Computed values

## Ti-alloyed polar Pca2₁ Hf₀.₅Zr₀.₅O₂ with Ti on 6.25% of cation sites, in-plane cell vectors of the polar phase's (111) plane scaled by -2% biaxial strain, own orientation of lowest energy, one special quasi-random Hf₁₅Zr₁₅Ti₂O₆₄ cell
r2SCAN results
remark: not checked against measurements
shortest edge of the pseudocubic cell: 5.005 Å
middle edge of the pseudocubic cell: 5.022 Å
longest edge of the pseudocubic cell: 5.212 Å

## tetragonal (P42/nmc) ZrO2 with Ga on 6.25% of the cation sites and compensating vacancies on 1.56% of the O sites, clamped to the polar phase's (001) plane at -2% biaxial strain, in its own lowest orientation, one quasi-random Zr30Ga2O63 cell
LDA results
remark: not checked against measurements
shortest edge of the pseudocubic cell: 4.907 Å
middle edge of the pseudocubic cell: 5.061 Å
longest edge of the pseudocubic cell: 5.093 Å

## ZrO₂:Mg (3.12 cat%) in the monoclinic P21/c phase with compensating V_O on 1.56% of sites, in-plane cell vectors of the polar phase's (111) plane scaled by +1% biaxial strain, own orientation of lowest energy, one special quasi-random Zr₃₁MgO₆₃ cell
LDA results
remark: not checked against measurements; the monoclinic phase is strongly distorted
shortest edge of the pseudocubic cell: 4.907 Å
middle edge of the pseudocubic cell: 5.051 Å
longest edge of the pseudocubic cell: 5.259 Å

## Hf₀.₅Zr₀.₅O₂:Ba (3.12 cat%) in the monoclinic P21/c phase with compensating V_O on 1.56% of sites, in-plane cell vectors of the polar phase's (001) plane scaled by -2% biaxial strain, own orientation of lowest energy, one special quasi-random Zr₁₆Hf₁₅BaO₆₃ cell
LDA results
remark: not checked against measurements
shortest edge of the pseudocubic cell: 4.899 Å
middle edge of the pseudocubic cell: 5.113 Å
longest edge of the pseudocubic cell: 5.313 Å

## monoclinic (P21/c) HfO2, clamped to the polar phase's (011) plane at 0% biaxial strain, in its own lowest orientation
PBEsol results
remark: not checked against measurements
shortest edge of the pseudocubic cell: 5.080 Å
middle edge of the pseudocubic cell: 5.228 Å
longest edge of the pseudocubic cell: 5.383 Å

## tetragonal P42/nmc HfO₂ with Ti substituting 18.8% of the cations, fully relaxed, single Hf₂₆Ti₆O₆₄ SQS
r2SCAN results
remark: not checked against measurements; the tetragonal cell is distorted, and is tetragonal only on average
shortest edge of the pseudocubic cell: 5.028 Å
middle edge of the pseudocubic cell: 5.045 Å
longest edge of the pseudocubic cell: 5.266 Å

## scandium-doped tetragonal HfO₂ (space group P42/nmc) with Sc on 6.25% of its cation sites and compensating vacancies on 1.56% of its O sites, in-plane cell vectors of the polar phase's (111) plane scaled by -3% biaxial strain, own orientation of lowest energy, one special quasi-random Hf₃₀Sc₂O₆₃ cell
r2SCAN+rVV10 results
remark: not checked against measurements; the tetragonal cell is distorted, and is tetragonal only on average
shortest edge of the pseudocubic cell: 5.100 Å
middle edge of the pseudocubic cell: 5.102 Å
longest edge of the pseudocubic cell: 5.237 Å

## polar orthorhombic (Pca21) ZrO2 with Ce on 6.25% of the cation sites, clamped to the polar phase's (111) plane at -2% biaxial strain, in its own lowest orientation, one quasi-random Zr30Ce2O64 cell
LDA results
remark: not checked against measurements
shortest edge of the pseudocubic cell: 5.018 Å
middle edge of the pseudocubic cell: 5.032 Å
longest edge of the pseudocubic cell: 5.179 Å

## Fe-substituted Pbca Hf₀.₅Zr₀.₅O₂ (antipolar orthorhombic), Fe/(all cations) = 12.5%, compensating O vacancy site fraction = 3.12%, fully relaxed, single Hf₁₄Zr₁₄Fe₄O₆₂ SQS
LDA results
remark: not checked against measurements
shortest edge of the pseudocubic cell: 4.973 Å
middle edge of the pseudocubic cell: 4.981 Å
longest edge of the pseudocubic cell: 5.151 Å

## tetragonal (P42/nmc) Hf0.5Zr0.5O2 with Mg on 3.12% of the cation sites and compensating vacancies on 1.56% of the O sites, clamped to the polar phase's (111) plane at -2% biaxial strain, in its own lowest orientation, one quasi-random Zr16Hf15MgO63 cell
r2SCAN results
remark: not checked against measurements; the tetragonal cell is distorted, and is tetragonal only on average
shortest edge of the pseudocubic cell: 5.083 Å
middle edge of the pseudocubic cell: 5.088 Å
longest edge of the pseudocubic cell: 5.236 Å

## antipolar orthorhombic (Pbca) HfO2 with Zr on 50% of the cation sites, with the dopants filling adjacent cation planes in turn, normal to the polar phase's a axis, stress-free, Hf16Zr16O64 cell
LDA results
shortest edge of the pseudocubic cell: 4.967 Å
middle edge of the pseudocubic cell: 5.016 Å
longest edge of the pseudocubic cell: 5.195 Å

## Sn-doped m-ZrO₂ (space group P21/c), 3.12 cat.% Sn, with uncompensated O vacancies at 1.56% of O sites, fully relaxed, single Zr₃₁SnO₆₃ SQS
PBEsol results
remark: not checked against measurements
shortest edge of the pseudocubic cell: 5.115 Å
middle edge of the pseudocubic cell: 5.223 Å
longest edge of the pseudocubic cell: 5.290 Å

## Si-alloyed polar Pca2₁ HfO₂ with Si on 6.25% of cation sites, in-plane cell vectors of the polar phase's (111) plane scaled by +1% biaxial strain, own orientation of lowest energy, one special quasi-random Hf₃₀Si₂O₆₄ cell
r2SCAN results
remark: not checked against measurements
shortest edge of the pseudocubic cell: 5.014 Å
middle edge of the pseudocubic cell: 5.036 Å
longest edge of the pseudocubic cell: 5.331 Å

## monoclinic P21/c Hf₀.₅Zr₀.₅O₂, in-plane cell vectors of the polar phase's (001) plane scaled by -1% biaxial strain, own orientation of lowest energy, one special quasi-random Hf₁₆Zr₁₆O₆₄ cell
LDA results
remark: not checked against measurements
shortest edge of the pseudocubic cell: 4.947 Å
middle edge of the pseudocubic cell: 5.146 Å
longest edge of the pseudocubic cell: 5.263 Å

## ZrO₂:Y (6.25 cat%) in the monoclinic P21/c phase with compensating V_O on 1.56% of sites, in-plane cell vectors of the polar phase's (001) plane scaled by -3% biaxial strain, own orientation of lowest energy, one special quasi-random Zr₃₀Y₂O₆₃ cell
PBEsol results
remark: not checked against measurements
shortest edge of the pseudocubic cell: 4.914 Å
middle edge of the pseudocubic cell: 5.107 Å
longest edge of the pseudocubic cell: 5.448 Å

## monoclinic (P21/c) ZrO2 with Y on 6.25% of the cation sites and Ta on 6.25% of the cation sites, clamped to the polar phase's (001) plane at +2% biaxial strain, in its own lowest orientation, one quasi-random Zr28Y2Ta2O64 cell
LDA results
remark: not checked against measurements
shortest edge of the pseudocubic cell: 5.114 Å
middle edge of the pseudocubic cell: 5.124 Å
longest edge of the pseudocubic cell: 5.320 Å